compound  symmetry  method  elastic Debye temperature [K]
trigonal ordered Sn0.375Ge0.25Si0.375  P3m1  HISS  334.6
tetragonal Ti2VRh  P4/mmm  DFT (PBEsol)  434.0
rhombohedral MgY2HfO6  R-3  DFT (LDA)  481.6
hexagonal HfAuAl  P-6m2  PET-OMat-S (machine-learned potential)  291.3
Cd3HgZn2S6  P3m1  DFT (PBEsol)  234.6
tetragonal ordered Si0.875Ge0.125  I-42m  DFT (r2SCAN)  599.8
Ta6MoRh  Cmmm  hybrid DFT (HSE06)  262.6
In3P2As  P-4m2  DFT (PBEsol)  273.1
tetragonal CuIn4AlTe8  P-42m  DFT (PBEsol)  170.9
Hf3ZrCN3  Pmmm  DFT (PBEsol)  564.9
rhombohedral MgCd4S2Se3  R3m  hybrid DFT (HSE06)  214.4
tetragonal HfRhAu2  P4/mmm  hybrid DFT (HSE06)  228.8
YZn3Ru2  Cmmm  hybrid DFT (HSE06)  341.3
rhombohedral ordered ZnSe0.75Te0.25  R3m  BEEF-vdW  247.4
tetragonal ordered SrSe0.75Te0.25  I4/mmm  DFT (PBEsol)  249.4
Ba2CuAl  R3m  DFT (PBEsol)  110.1